Simulation summary

When rhombohedral lanthanum bismuth aluminum oxide LaBiAl₂O₆ (R3) is calculated with r²SCANh, the static dielectric constant κ is 59.9.
We ran HSE06 with spin-orbit coupling on triclinic Bi₂Sb₂C₃H₆Te₅Cl₂ (P1) and found that its Rashba contribution to the spin texture at the valence band edge (HSE06) is 99 %.
When rhombohedral CdBi₄ intermetallic (R-3m) is calculated with r²SCAN+rVV10, the calculated VBM–CBM gap is 0.00 eV.
We ran perturbation theory (r²SCAN) on cubic bismuth rhodium selenide BiRhSe (P2₁3) (temperature: 600, bands: hse06, carriers: electrons, doping: 19) and found that its optical dielectric constant (AMSET input) is 26.8.
We ran r2SCAN meta-GGA on Ag2InGaTe3Se (P1) and found that its mean atomic volume is 30.8 Å³/atom.
When rock-salt PbTe (Fm-3m) is calculated with Boltzmann equation in r²SCAN+rVV10, the Wigner coherence term as a fraction of the total lattice thermal conductivity at room temperature (r2SCAN, Boltzmann transport) is 5.56 %, the ratio of κ_L in the most conductive direction to that in the least conductive at room temperature (Boltzmann transport, r²SCAN) is 1.00, the lattice thermal conductivity along the least conductive direction at room temperature (BTE, r2SCAN) is 1.77 W m⁻¹ K⁻¹, the mean fractional phonon linewidth at room temperature from r²SCAN Boltzmann transport calculations is 5.33 % and the r2SCAN BTE lattice thermal conductivity at room temperature, averaged over x, y and z is 1.77 W m⁻¹ K⁻¹. As measured, it has a thermal conductivity of 2.4 W/(m K) (300 K, bulk, approximate).
We ran r2SCAN meta-GGA on orthorhombic ordered Hf₀.₇₅Zr₀.₂₅O₂ (Pnnn) and found that its mass density is 9.37 g/cm3, its energy above the convex hull of competing phases is 43 meV/atom and its atomization energy per atom is 7.70 eV atom⁻¹.
When a (0001)-oriented surface of trigonal BaAg₉ intermetallic (P-31m) is calculated with r2SCAN meta-GGA, the work function is 1.90 eV.